1. InGaSb2 [I-42d], (110) surface, 8.9 Å film: PBEsol E_vac − E_VBM 4.56 eV
2. (11-20) Hf4Sb2AsP surface [P-3m1], slab thickness = 7.6 Å: HSE06 work function Φ 4.12 eV
3. (010) UMoC2 surface [Pnma], slab thickness = 7.9 Å: r2SCAN surface energy 3.02 J m⁻²
4. Mo8C3P [P422]: HSE06 formation enthalpy 0.13 eV per atom
5. Au4Al [P2_13]: PBEsol average DOS within approximately ±0.4 eV of the Fermi level 0.270 states/eV per atom
6. (110) In2Ge surface [Fm-3m], slab thickness = 7.2 Å: PET-OMAD-S (machine-learned potential) surface energy 0.39 J m⁻²
7. (010) AuZn5 surface [P2_1/m], slab thickness = 8.0 Å: HSE06 average DOS within approximately ±0.2 eV of the Fermi level 0.224 states/eV per atom
8. Ag2Cu5 [R-3m], (0001) surface, 14.8 Å film: PET-OMat-S (machine-learned potential) surface energy 0.71 J m⁻²